non-crystalline In–Ga–Zn oxide with [In]:[Ga]:[Zn] = 1:3:6, O atom (bonded to 1 In, 1 Ga and 2 Zn; 3.85 Å from the defect) at interstitial H (charge -1; as a hydroxyl; nearest metals Zn at 2.3 Å, Zn at 2.5 Å, Ga at 2.6 Å, Ga at 2.6 Å and Zn at 2.7 Å) by r²SCAN (remark: not checked against measurements; a learned potential made the glass; it may ionize in a larger cell; metals trap two of the electrons, and in HSE06 such forms are almost never as stable as charge +1; without the cell's charged background, about 0.2 eV higher per unit of positive charge; with the core hole its sign may differ) → initial-state O 1s core-level binding energy shift relative to the O average in the defect-free film 0.56 eV, initial-state O 1s core-level binding energy shift relative to the same atom in the defect-free structure -0.13 eV
single W atom adsorbed on Nb(110) by r²SCAN+rVV10 → minimum adatom–Nb distance in the ground-state adsorption geometry 2.43 Å, height above the topmost atom of the clean surface at the most stable adsorption site 1.62 Å, Bader partial charge at the energetically preferred site -0.64 e, absolute value of the Hirshfeld-projected spin moment on the adatom, most stable site 0.00 Bohr magnetons
palladium silicide (P-62m, hexagonal), solute Mn atoms, rich limits from the elemental reference phases or the onset of spontaneous vacancy formation, neglecting secondary compound phases by optB86b-vdW on r²SCAN geometries (remark: the same calculation in r2SCAN missed its lab check) → equilibrium activation energy for diffusion by the Pd vacancy mechanism, relative to its most stable site (Pd-rich limit) 4.18 eV, Q (V_Pd mechanism, equilibrium, Si-rich, from the most stable site) 1.77 eV
non-crystalline In–Ga–Zn oxide with [In]:[Ga]:[Zn] = 4:1:1, O atom (bonded to 1 In, 1 Ga and 1 Zn; to 2 In, 1 Ga and 1 Zn without the defect; 2.86 Å from the defect) at an O vacancy (charge +2; the missing O was bonded to 2 In and 1 Ga; nearest metals In at 2.5 Å, Ga at 2.6 Å, In at 2.6 Å, In at 3.2 Å and In at 3.5 Å) by r²SCAN (remark: not checked against measurements; a learned potential made the glass; without the cell's charged background, about 0.2 eV higher per unit of positive charge; with the core hole its sign may differ) → initial-state O 1s core-level binding energy shift relative to the O average in the defect-free film -0.01 eV, initial-state O 1s core-level binding energy shift relative to the same atom in the defect-free structure -0.09 eV
Cl diffusion along the Σ13 symmetric tilt grain boundary of bcc Mo with boundary plane (510) and tilt axis [001] by GGA-PBEsol (remark: the same calculation in r2SCAN missed its lab check) → energy of substitutional Cl above the most favourable Cl configuration there 0.00 eV, energy of interstitial or interstitialcy Cl above the most favourable Cl configuration there 0.13 eV
Si(100)-(2×1), with one F on each dimer atom, etch step (*Si)2(*SiF)SiF + NF3(g) → (*Si)(*SiF)SiF2 + *Si(NF2) (NF3 breaking the Si-Si back bond), 1.18 nm² cell by HSE06-D3(BJ)//r²SCAN+rVV10 (remark: its k-points omit Γ, so the gap may be too wide; other bonds change too) → theoretical Eg of the thin slab with adsorbed products, surface states included 2.02 eV
monoclinic HfO2 (P21/c), In on Hf's site next to interstitial Cu, charge +1, spin 1/2, about C1 symmetry, nucleus: Cu with 4 O at 1.90 to 1.93 Å, 1 In at 2.51 Å and 1 Hf at 2.58 Å, part of the defect and with the most spin by DD-PBE0 on HSE06 geometries → atomic spin population (Voronoi partitioning) 0.635 electrons
a-Al2O3 with OH coverage of 7.2 nm⁻², C atom (in a molecule with no bond to the surface; bonded to H, 2 C and Ru; one of 5 alike) of intact adsorbed (2,4-dimethylpentadienyl)(ethylcyclopentadienyl)ruthenium, adsorbate coverage of 0.90 per nm² by PBEsol ΔSCF on r²SCAN+rVV10 geometries (remark: not checked against measurements; one small patch, and a learned potential made the glass; the surface is metastable, as it has a lower form) → core-level C 1s binding-energy shift (relative to C bonded to H, 2 C and Ru in gaseous Ru(EtCp)(dmpd), a mean over 5 such atoms) -0.30 eV
amorphous In-Ga-Zn oxide (In:Ga:Zn = 3:1:1), O atom (bonded to 2 In and 2 Zn; 3.52 Å from the defect) at an O vacancy (charge +2; the missing O was bonded to 2 In and 2 Zn; nearest metals Zn at 2.1 Å, In at 2.2 Å, In at 2.4 Å, Zn at 3.1 Å and In at 3.8 Å) by HSE06 on r²SCAN geometries (remark: such values missed their lab check; a learned potential made the glass) → ¹⁷O quadrupole coupling constant (C_Q) 4.35 MHz
clean (100) surface of TiN, reaction H2O → OH* + H* (dissociative adsorption), A = 1.16 nm² per surface cell by r²SCAN+rVV10 (remark: its electronic state is in doubt) → TS bond length of the H–O bond that is cleaved 1.28 Å, lower bound on the imaginary vibrational wavenumber of the transition state 1113 cm-1
amorphous Si3N4 with 4.3 NH2 and 4.3 NH per nm², reaction NH2* + H2S → SH* + NH3 (surface group's replacement), 1.16 nm² cell by transition-state theory on HSE06-D3(BJ)//r²SCAN+rVV10 (remark: not checked against measurements; a higher saddle may lie on the way; its edge-sharing tetrahedra may be unusually reactive; one patch of a glass that a learned potential made) → log10 of the barrier-crossing rate in s⁻¹ per vacant site from the gas phase at 100 °C and 1 Torr -5.0, log10 of the barrier-crossing rate in s⁻¹ per vacant site from the gas phase at 200 °C and 1 Torr -3.6, log10 of the barrier-crossing rate in s⁻¹ per vacant site from the gas phase at 300 °C and 1 Torr -2.7, log10 of the barrier-crossing rate in s⁻¹ per vacant site from the gas phase at 400 °C and 1 Torr -2.1, log10(k/s⁻¹) from the adsorbed state at 100 °C -2.5, log10(k/s⁻¹) from the adsorbed state at 200 °C 0.5
ruthenium dioxide (P42/mnm, tetragonal), V_Ru–B complex, B adjacent to 3 O by r²SCAN+rVV10 on rescaled r²SCAN geometries (remark: not checked against measurements; run without spin, though r2SCAN would give the crystal moments) → Eb of interstitial B to the vacancy (no ZPE, Eb > 0 for attraction) 3.02 eV, Eb(B–vacancy) for interstitial B (positive = bound, incl. r²SCAN ZPE) 3.01 eV
magnesium aluminate (Fd-3m, cubic), spinel, (111)[11-2] shear, all other stress components relaxed by RPBE → true shear stress at a shear strain of 1.4% 0.93 GPa, true shear stress at a shear strain of 3.5% 2.25 GPa, true shear stress at a shear strain of 7% 4.19 GPa, true shear stress at a shear strain of 10.5% 5.81 GPa, true shear stress at a shear strain of 14% 7.11 GPa, true shear stress at a shear strain of 17.5% 8.15 GPa
bixbyite indium oxide (Ia-3, cubic), Cr dopant on an In site, In site with C2 symmetry, neutral charge state, 3 unpaired electrons by r²SCAN + T-matrix (remark: not checked against measurements; leaves out scattering by the defect's spin or reorientation) → lowest resonance frequency in phonon scattering from the phase shifts, including broad resonances 4.6 THz
indium gallium oxide (amorphous, 1 In per 5 Ga), O atom (neighbours Ga at 1.85 Å (which has 4 O), Ga at 1.87 Å (4 O), In at 2.19 Å (6 O)), quenched structure 5, no defects by r²SCAN ΔSCF (remark: not checked against measurements; a learned potential made the glass) → oxygen 1s core-level binding energy minus its mean value in the film without defects 0.12 eV
3R-molybdenum disulfide, interstitial K by DD-RSH-CAM → shortest K–S bond length, q = 0 2.58 Å
ligand redistribution RhF6(g) + Zn(C2H5)2(g) → Rh(C2H5)F5(g) + Zn(C2H5)F(g) by PW6B95-D3(BJ)//ωB97X-D3(BJ) (remark: not checked against measurements) → quartet-path TS enthalpy at 298 K, elementary step 1 of 2, from separated reactants -355.0 kJ/mol
bare, unpassivated (-111) surface of the monoclinic polymorph of ZrO2, C atom (bonded to H and 2 C; one of 4 alike) of intact adsorbed benzotriazole, adsorbate coverage of 0.75 per nm² by PBEsol ΔSCF on r²SCAN+rVV10 geometries (remark: its lab check passed, but had no case like this) → EB(C 1s) (adsorbate-free surface E_vac = 0, calibrated to one experimental line) 290.83 eV
amorphous In-Ga oxide (In:Ga = 1:1), Ga atom (bonded to 4 O at 1.83 to 1.92 Å) (the higher in coupling of 2 such), defect-free, quenched sample 7 by HSE06 on r²SCAN geometries (remark: such values missed their lab check; a learned potential made the glass; the sign means little, as η is near 1) → C_Q (e²qQ/h) of ⁷¹Ga 17.2 MHz
Al3Ni2 (P-3m1, trigonal), Br hopping between interstitial positions, at rest Br takes a site of Ni and pushes that atom out, at the highest saddle for diffusion in three dimensions, Br next to 5 Ni and 4 Al, host Al/Ni displaced off the lattice sites by r²SCAN (remark: rough, from a coarse k-mesh) → relaxation volume 19.6 Å^3
isolated slab with 6 metal-atom layers built from bulk ferroelectric Pca21 Hf0.5Zr0.5O2 in the (001) orientation, polarization along c, alternating Hf and Zr planes, 1×2 surface cell, 2 × (OH⁻ on +P, H⁺ on −P), 1 Ca on Hf sites and 1 O vacancy per 53 Å² cell, dopants in the surface cation layer on the −P side by one-shot HSE06 on r²SCAN+rVV10 orbitals and geometries (remark: the same calculation in r2SCAN+rVV10 missed its lab check; includes a rearrangement of a face with the dopants in the middle) → Ca segregation energy relative to the film centre, negative when favourable -0.850 eV per Ca
reaction Co(acac)2* → Co(acac)* + acac* on Co/Si-terminated CoSi(100) precovered with 3.8 I per nm², 1.56 nm² cell, acac: acetylacetonate by harmonic transition-state theory on rev-vdW-DF2 (remark: this method missed its lab check on clean surfaces' barriers; the surface itself rearranges; the search may have missed a lower arrangement of the layer; a lower path may have been missed; only an estimate, as no saddle converged; may be too fast, as any rise to the separated fragments isn't counted) → log10 of the reactive sticking probability at 300 °C, assuming no blocking by the layer 0.0
amorphous SiO2 with an amorphous Al2O3 overlayer, Al atom (bonded to 4 O at 1.68 to 1.82 Å; 2.3 Å from the defect's centre; 1.1 Å into the amorphous Al2O3 from the interface) at an O vacancy with added H (charge +3; 0.6 Å into the amorphous Al2O3 from the interface) in a stack by HSE (remark: one small model of the interface; includes a wider rearrangement of the stack; atoms move off their sites; the passivant doesn't stay bonded at the defect) → ground-state Al partial charge from intrinsic atomic orbitals 1.39 e
amorphous In-Ga oxide (In:Ga = 2:1), O atom (bonded to 3 In and 1 Ga; to 2 In and 1 Ga without the defect; 2.65 Å from the defect) at an O vacancy holding one H (charge -1; as H on metal; the missing O was bonded to 1 In and 2 Ga; nearest metals In at 1.7 Å, Ga at 1.9 Å, Ga at 2.4 Å, In at 3.2 Å and Ga at 3.4 Å) by LAK on r²SCAN geometries (remark: such values missed their lab check; a learned potential made the glass; it may ionize in a larger cell; metals trap two of the electrons, and in HSE06 such forms are almost never as stable as charge +1) → ¹⁷O quadrupole coupling constant (C_Q) 2.77 MHz
diffusion of the interstitial B along the (110) twin boundary in MnP-type NiSi by GGA-PBEsol (remark: not checked against measurements; the defect's lowest form includes an antisite, and might come apart; some host atoms leave their sites in the lowest form) → E_segr vs the same defect in bulk NiSi (<0 = bound) -0.37 eV
zinc-blende GaAs (F-43m), B on Ga's site next to a vacancy of As, charge +1, Cs symmetry, local vibrational mode: the 2nd highest of 3 by PBEsol at r²SCAN's lattice → harmonic frequency calculated in the 64-atom host supercell with one k-point 611 cm-1
bare Rh(111) surface, reaction Pt(MeCp)Me3 → Pt(MeCp)Me2* + Me* (dissociative adsorption), A = 0.99 nm² per surface cell by r²SCAN+rVV10 (remark: r2SCAN+rVV10's magnetism here may be an artefact) → Bader charge of reacting Rh (TS) 0.03 e, Bader charge of reacting Pt (TS) 0.49 e, Bader charge of reacting C (TS) -0.35 e
hexagonal lanthanum oxide, Si dopant on a La site adjacent to a native O interstitial, charge +2, spin 1/2, about Cs symmetry, nucleus: La with 7 O at 2.34 to 2.77 Å, 4.77 Å from the atom with the most spin by PBEsol on HSE06 geometries (remark: the isotropic part lacks core polarization) → isotropic hyperfine constant a_iso of ¹³⁹La 5.91 MHz, lanthanum-139 axial hyperfine parameter b (with A∥ = a + 2b) 1.79 MHz
sublimation 2 Zn(C4H7)2(s) → Zn2C16H28(g) (C4H7 has SMILES [CH-]=C(C)C), chain structure, space group P21, 16 formula units per primitive cell by r²SCAN+rVV10//rev-vdW-DF2 (remark: the same calculation in rev-vdW-DF2 missed its lab check on differences between like compounds) → energy of sublimation in the static-lattice approximation 177.2 kJ/mol, enthalpy of sublimation at 298 K, estimated as the static sublimation energy minus 2RT 172.2 kJ/mol
the aqueous equilibrium [Sr(H2O)9]²⁺ + C4H4O6²⁻ ⇌ [Sr(C4H4O6)(H2O)6] + 3 H2O, ligand, in any protonation state: L-tartrate by r²SCAN-D4/SMD//B3LYP-D4 with no outer waters (remark: the same calculation in ωB97M-V/SMD missed its lab check; the method's mean absolute error on like measurements is 10.1 log units) → common logarithm of the equilibrium binding constant at 25 °C 5.2
reaction Ru(Me-amd)2(CO)2* → Ru(CH3NC(CH3)NCH2)(Me-amd)(CO)2* + H* on Ru(10-15) precovered with 5.9 O per nm², 1.69 nm² cell, Me-amd: N,N'-dimethylacetamidinate by RPBE//rev-vdW-DF2 (remark: the layer rearranges into a higher form than its reference, and a lower one may exist; the search may have missed a lower arrangement of the layer; it binds differently on the clean surface) → coverage-induced shift of the transition-state energy from its clean-surface value, both relative to the gas phase 2.41 eV
[Pd(C2O4)(OH)(H2O)]⁻(aq), square planar, singlet, ligand bound by 2 carboxyl O; ligand, in any protonation state: oxalate by ωB97M-V/SMD//B3LYP-D4 with no outer waters → highest occupied orbital eigenvalue εH -9.256 eV, lowest unoccupied molecular orbital (LUMO) energy (state may be diffuse) 0.377 eV, solvation energy from a continuum solvent model -306.6 kJ/mol, total dipole moment (COM origin) 13.51 D